At the DD-PBE0 on HSE06 geometries level, a N vacancy neighboring Si substituting for B in h-boron nitride (P63/mmc) (at the measured lattice, charge +1, spin 1/2, about C2 symmetry, nucleus: B with 3 N at 1.44 to 1.47 Å, 2.45 Å from the atom with the most spin, mean of 2 alike) shows a ¹¹B isotropic HFCC of 6.12 MHz, a b(¹¹B) (A∥ = a + 2b) of 0.96 MHz, a ¹¹B quadrupolar coupling constant C_Q of 3.66 MHz and a N↑ − N↓ in the atom's Voronoi cell of 0.006 electrons.